Simulation summary

[r2SCAN+rVV10 with HSE06 band edges] TiO2(101) (I41/amd)/Cu2ZnGeS4(110), fit 2: valence offset (film less substrate) = -2.44 eV, conduction offset (film less substrate) = -0.511 eV
[r2SCAN+rVV10 with HSE06 band edges] SrF2(111)/CaZn2As2(0001): valence offset (film less substrate) = -6.30 eV, conduction offset (film less substrate) = 1.56 eV
[r2SCAN+rVV10 with HSE06 band edges] NaF(100)/Sr3SiO(010): valence offset (film less substrate) = -6.58 eV, conduction offset (film less substrate) = 1.57 eV
[r2SCAN+rVV10 with HSE06 band edges] MgF2(101)/cubic CdSe(110), fit 2: valence offset (film less substrate) = -4.44 eV, conduction offset (film less substrate) = 3.80 eV
[r2SCAN+rVV10 with HSE06 band edges] hexagonal CdS(10-10)/BaS3(101), fit 2: valence offset (film less substrate) = -0.445 eV, conduction offset (film less substrate) = -0.705 eV
[r2SCAN+rVV10 with HSE06 band edges] PbF2(111)/SnS2(0001): valence offset (film less substrate) = 0.192 eV, conduction offset (film less substrate) = 3.34 eV
[r2SCAN+rVV10 with HSE06 band edges] NaBr(100)/BaS3(100): valence offset (film less substrate) = -1.45 eV, conduction offset (film less substrate) = 1.44 eV
[r2SCAN+rVV10 with HSE06 band edges] LiF(100)/AlAs(100): valence offset (film less substrate) = -6.26 eV, conduction offset (film less substrate) = 3.61 eV
[r2SCAN+rVV10 with HSE06 band edges] Fm-3m CaF2(110) on F-43m CuBr(110): valence offset (film less substrate) = -4.61 eV, conduction offset (film less substrate) = 2.69 eV
[r2SCAN+rVV10 with HSE06 band edges] CsF(100)/BaCeO3(010): valence offset (film less substrate) = -2.64 eV, conduction offset (film less substrate) = 0.807 eV
[r2SCAN+rVV10 with HSE06 band edges] BaF2(111)/Ca2PI(0001): valence offset (film less substrate) = -3.83 eV, conduction offset (film less substrate) = 2.68 eV
[r2SCAN+rVV10 with HSE06 band edges] KCl(100)/CuAlTe2(110): valence offset (film less substrate) = -3.55 eV, conduction offset (film less substrate) = 0.932 eV
[r2SCAN+rVV10 with HSE06 band edges] P63mc ZnO(10-10) on P-3m1 MgI2(01-11): valence offset (film less substrate) = -0.907 eV, conduction offset (film less substrate) = -2.52 eV
[r2SCAN+rVV10 with HSE06 band edges] rhombohedral Al2O3(11-23)/c-BN(100): valence offset (film less substrate) = -3.13 eV, conduction offset (film less substrate) = -0.722 eV
[r2SCAN+rVV10 with HSE06 band edges] Li2S(110)/AlGa3N4(010) [wurtzite (11-20)]: valence offset (film less substrate) = -0.453 eV, conduction offset (film less substrate) = 0.139 eV
[r2SCAN+rVV10 with HSE06 band edges] NaCl(100)/RbF(100), fit 2: valence offset (film less substrate) = 0.693 eV, conduction offset (film less substrate) = -0.363 eV
[r2SCAN+rVV10 with HSE06 band edges] LiBr(100)/CuAlSe2(110), fit 2: valence offset (film less substrate) = -2.26 eV, conduction offset (film less substrate) = 1.56 eV
[r2SCAN+rVV10 with HSE06 band edges] MoSe2(0001)/CuBS2(110): valence offset (film less substrate) = 0.824 eV, conduction offset (film less substrate) = -0.511 eV
[r2SCAN+rVV10 with HSE06 band edges] Fm-3m MgS(100) on Pnma CsPbBr3(010): valence offset (film less substrate) = -0.0519 eV, conduction offset (film less substrate) = 2.12 eV
[r2SCAN+rVV10 with HSE06 band edges] P4/nmm LaOBr(001) on Im-3 IrP3(100): valence offset (film less substrate) = -2.68 eV, conduction offset (film less substrate) = 1.65 eV
[r2SCAN+rVV10 with HSE06 band edges] P42/nmc ZrO2(100) on Cc Cu2SiS3(010): valence offset (film less substrate) = -3.48 eV, conduction offset (film less substrate) = -0.296 eV
[r2SCAN+rVV10 with HSE06 band edges] CaSb2O6(10-12)/ZnGa2S4(100): valence offset (film less substrate) = -2.22 eV, conduction offset (film less substrate) = -0.987 eV
[r2SCAN+rVV10 with HSE06 band edges] AlP(110)/Ba2TiO4(10-1): valence offset (film less substrate) = 1.91 eV, conduction offset (film less substrate) = -1.59 eV
[r2SCAN+rVV10 with HSE06 band edges] SrTiO3(110)/Cu3NbSe4(110), fit 2: valence offset (film less substrate) = -1.99 eV, conduction offset (film less substrate) = -0.805 eV